First-principles data

When triclinic CrTiF6 in P-1 is calculated with r2SCAN+U, the number of electrons in occupied 3d states per Cr atom is 3.8, the Cr 3d-band center vs. VBM (occupied states) is -4.17 eV, the number of electrons in occupied 3d states per Ti atom is 1.9, the Ti 3d-band center vs. VBM (occupied states) is -3.68 eV, the number of electrons in occupied 2p states per F atom is 5.6 and the F 2p-band center vs. VBM (occupied states) is -5.88 eV.
When Zr5Ru4Cu in P4/mmm is calculated with r²SCAN, the EFG Vzz (Cu) is 0.91 ×10²¹ V/m², the EFG asymmetry parameter η at the Cu site is 0.00, the modulus of the copper nuclear quadrupole coupling e²Qq/h is 4.87 MHz and the highest nuclear quadrupole resonance frequency of copper is 2.43 MHz.
We ran r²SCAN on the 121Sb Mössbauer parameters of tetragonal Y5Rh2Sb in I4/mcm and found that its Sb isomer shift relative to InSb is 1.62 mm/s, its Sb quadrupole coupling constant is 0.31 mm/s, its EFG Vzz (Sb) is -0.70 ×10²¹ V/m² and its EFG asymmetry parameter η at the Sb site is 0.00.
When Pt5CuZn6 in P2/m is calculated with r²SCAN, the width of the photon-energy range with hyperbolic dispersion is 0.00 eV and the mean imaginary part of the interband dielectric function from 800 to 2500 nm is 25.
We ran r²SCAN on tetragonal Ag5Al4 in I4/mmm and found that its average Bader volume per Ag atom is 19.5 Å³ and its average Bader volume per Al atom is 12.5 Å³.
When orthorhombic Sc5TiRh6 in Cmmm is calculated with r²SCAN, the ε2^inter(0.5 eV) is 57, the ε2^inter(0.75 eV) is 40, the ε2^inter(1 eV) is 35, the ε2^inter(1.25 eV) is 25, the ε2^inter(1.5 eV) is 19 and the ε2^inter(2 eV) is 12.
When rhombohedral EuTi(BO3)2 in R-3 is calculated with r²SCAN, the EFG Vzz (Eu) is -4.56 ×10²¹ V/m², the EFG asymmetry parameter η at the Eu site is 0.00, the modulus of the europium nuclear quadrupole coupling e²Qq/h is 99.7 MHz, the highest nuclear quadrupole resonance frequency of europium is 29.9 MHz, the EFG Vzz (Ti) is 0.36 ×10²¹ V/m² and the EFG asymmetry parameter η at the Ti site is 0.00.
When tetragonal ZnInGaTe4 in I-4 is calculated with r2SCAN+rVV10, the heat of formation is -0.46 eV atom⁻¹.